DFT results

With r2SCAN with HSE06 band edges, we obtain for interstitial La in La(CN2)Cl [P21/m] (in equilibrium with the phases into which the crystal would decompose) an E_form at the VBM (q = +3) of -2.79 eV, an E_form at the VBM (q = +2) of 0.11 eV and an E_form at the VBM (q = 0) of 6.32 eV.

Calculations on a random alloy of Mn0.75Co0.25B [Pnma] with r2SCAN yield a mixing enthalpy ΔH_mix of 34.2 meV per atom, an interaction parameter Ω of 0.364 eV per shared site, a net spin magnetic moment per atom of 0.86 Bohr magnetons per atom, a volumetric mass density of 6.78 g cm⁻³ and a deviation from Vegard's law, (V − V_Vegard)/V_Vegard of 0.5 %.

With r2SCAN, we obtain for the (011) surface of YCuHfS4 [Imma] (ending in half a plane of Y over Cu) an E_surf of 0.66 J m⁻².

Calculations on interstitial Pt in Pt2SnS6 [C2/m] with r2SCAN+rVV10 with HSE06 band edges yield a number of unpaired electrons in the +2 charge state of 0.00, a number of unpaired electrons in the +1 charge state of 1 and a number of unpaired electrons in the 0 charge state of 0.00.